clean RuAl(110) slab, C atom (bonded to H and 2 C, and to Ru and Al of the surface) of intact adsorbed CoCp2, θ = 1.00 nm⁻² / r2SCAN ΔSCF on r2SCAN+rVV10 geometries (remark: its lab check passed, but had no case like this; partly dissociated, with a bond stretched by over 18%; may be in another magnetic state; at best metastable, as a reacted form is lower) / BE(C 1s) relative to the Fermi edge with single-line experimental calibration: 284.07 eV
Al(111) (clean surface), C atom (in C4O4W; bonded to O and W; one of 4 alike) of the adsorbed product of the step W(CO)5* → W(CO)4* + CO* (earlier: W(CO)6 dissociates at its bond to CO), θ = 0.91 nm⁻² / RPBE ΔSCF on r2SCAN+rVV10 geometries (remark: its lab check passed, but had no case like this; the product may have lower forms) / BE(C 1s) relative to the Fermi edge with single-line experimental calibration: 285.74 eV
bare GaAs(110), C atom (bonded to 3 H and Pt; C-Pt 2.03 Å) of intact adsorbed Pt(MeCp)Me3, coverage 0.74 per nm² / r2SCAN ΔSCF on r2SCAN+rVV10 geometries (remark: its lab check passed, but had no case like this; partly dissociated, with a bond stretched by over 18%; less sure, as electrons probably drifted into a level that the hole pulls down) / C 1s core ionization energy (relative to the vacuum level of the surface with no adsorbate, calibrated using one experimental peak): 289.56 eV
(001)-oriented monoclinic ZrO$_{2}$ after surface hydroxylation (7.5 × 10¹⁴ OH/cm² in bridging sites), C atom (in C12H29N3Ta; bonded to 2 H, N and C; one of 4 alike) of the adsorbed product of the step O-H* + Ta(NtBu)(NEt2)3 → O-Ta(NtBu)(NEt2)2* + HNEt2, θ = 0.93 nm⁻² / PBEsol ΔSCF on r2SCAN+rVV10 geometries (remark: its lab check passed, but had no case like this; the product may have lower forms) / C 1s core ionization energy (relative to the vacuum level of the surface with no adsorbate, calibrated using one experimental peak): 290.21 eV
bare Mo(110), C atom (bonded to O and Co, and to 3 Mo of the surface; one of 2 alike) of intact adsorbed Co(CO)3(NO), coverage 0.89 per nm² / r2SCAN ΔSCF on r2SCAN+rVV10 geometries (remark: its lab check passed, but had no case like this) / BE(C 1s) relative to the Fermi edge with single-line experimental calibration: 284.72 eV
hydroxylated α-Al$_{2}$O$_{3}$ (0001) facet with bridge-bonded OH at a surface concentration of 15.3/nm², C atom (in C3NiO3; bonded to O and Ni; one of 3 alike) of the adsorbed product of the step Ni(CO)4 → Ni(CO)3* + CO, θ = 0.73 nm⁻² / HSE06 ΔSCF on r2SCAN+rVV10 geometries (remark: its lab check passed, but had no case like this; the product may have lower forms; less sure, as electrons probably drifted into a level that the hole pulls down) / C 1s core ionization energy (relative to the vacuum level of the surface with no adsorbate, calibrated using one experimental peak): 292.26 eV
hydroxylated hexagonal La$_{2}$O$_{3}$(0001) (10.0 OH/nm²), C atom (bonded to H and 2 C; one of 3 alike) of intact adsorbed pyridine, θ = 0.83 nm⁻² / PBEsol ΔSCF on r2SCAN+rVV10 geometries (remark: its lab check passed, but had no case like this; one of several forms of this termination; the surface is metastable, as it has a lower form; a little less sure, as it converged slowly) / C 1s core ionization energy (relative to the vacuum level of the surface with no adsorbate, calibrated using one experimental peak): 289.86 eV
amorphous HfO$_{2}$ surface at a coverage of 6.7 OH per nm², C atom (in C2H5Zn; bonded to 2 H, C and Zn) of the adsorbed product of the step O-H* + ZnEt2 → O-ZnEt* + C2H6, θ = 0.84 nm⁻² / PBEsol ΔSCF on r2SCAN+rVV10 geometries (remark: its lab check passed, but had no case like this; one small patch, and a learned potential made the glass; the product may have lower forms) / C 1s core ionization energy (relative to the vacuum level of the surface with no adsorbate, calibrated using one experimental peak): 288.45 eV
clean NiSi(010) (Pnma setting, b the shortest axis), C atom (bonded to 3 C and N; C-C 1.52 to 1.53 Å, C-N 1.53 Å) of intact adsorbed SiH2(NHtBu)2, θ = 0.44 nm⁻² / PBEsol ΔSCF on r2SCAN+rVV10 geometries (remark: its lab check passed, but had no case like this; the thin slab distorts; the surface is metastable, as it has a lower form) / BE(C 1s) relative to the Fermi edge with single-line experimental calibration: 286.69 eV
TiN(111), with a full layer of NH in the places of the next N, C atom (bonded to 3 H and Al; one of 3 alike) of intact adsorbed AlMe3, coverage 1.08 per nm² / r2SCAN ΔSCF on r2SCAN+rVV10 geometries (remark: its lab check passed, but had no case like this; an idealized termination; the hole is probably overscreened in this small cell) / BE(C 1s) relative to the Fermi edge with single-line experimental calibration: 283.72 eV
α-cristobalite SiO2(101) with 2.4 OSiMe3 and 2.4 OH per nm², C atom (in C5H5F3O2; bonded to 2 C and O) of reacted trifluoroacetylacetone (enol) (turned into C6H8F3O2 (with CH3 from the slab, on Si)), coverage 0.61 per nm² / PBEsol ΔSCF on r2SCAN+rVV10 geometries (remark: its lab check passed, but had no case like this; one of several forms of this termination; other products may be lower) / C 1s core ionization energy (relative to the vacuum level of the surface with no adsorbate, calibrated using one experimental peak): 291.33 eV
NH$_{2}$/NH-terminated β-Si$_{3}$N$_{4}$(0001) with 6.0 NH$_{2}$ nm⁻² and 6.0 NH nm⁻², C atom (in a molecule with no bond to the surface; bonded to 3 H and N; one of 4 alike) of intact adsorbed Hf(NEtMe)4, θ = 0.67 nm⁻² / r2SCAN ΔSCF on r2SCAN+rVV10 geometries (remark: its lab check passed, but had no case like this) / C 1s core ionization energy (relative to the vacuum level of the surface with no adsorbate, calibrated using one experimental peak): 289.62 eV